DFT results

| Compound | Symmetry | System | Functional | Remark | Formation energy [eV/atom] |
|---|---|---|---|---|---|
| Ga6N3P2As | #156 | - | PBEsol+D3(BJ) | doubtful: it includes the strain energy of another functional's geometry | -0.2 |
| ZnIn2Te4 (zinc indium telluride) | #121 | - | PET-OMat-S (machine-learned potential) | - | -0.4 |
| SbI3Cl3F5 | #1 | - | PBE+D3(BJ) | - | -1.3 |
| HfZr2N3 (hafnium zirconium nitride) | #71 | - | PET-OMAD-S (machine-learned potential) | - | -2.0 |
| In8Se5S3 | Cm | - | PBE+D3(BJ) | - | -0.5 |
| hexagonal antiperovskite Ba3NSb | - | - | vdW-DF-C09 | - | -1.2 |
| intermetallic CoAu3Cu2Sn6 | #164 | - | vdW-DF-cx | doubtful: it includes the strain energy of another functional's geometry | 0.0 |
| Hf2Ti4SiGeO16 | I222 | - | DFT (PBE) | - | -2.9 |
| LiGaO2 | P41212 | - | DFT (PBEsol) | - | -2.1 |
| Pb2ZrHfO6 | R3m | - | DFT (r2SCAN) | - | -2.8 |
| Si2CSn | #122 | - | DFT (PBE) | doubtful: it includes the strain energy of another functional's geometry | 0.3 |
| BiSc3Se2Te4 | - | sheet | DFT (PBE) | - | -1.1 |